Computed values

Hg4SnTe4Se [#8] | HSEsol | calculated smallest direct gap 0.897 eV
Mn6AlGe [#187] | r2SCAN+rVV10 (remark: not the ground state) | formation energy -0.1 eV per atom
Ba2LaCoO6 [Fm-3m] | BEEF-vdW | calculated band gap 0.0 eV
Hf6NiPt [Pm-3] | PET-OMat-S (machine-learned potential) | formation energy -0.3 eV per atom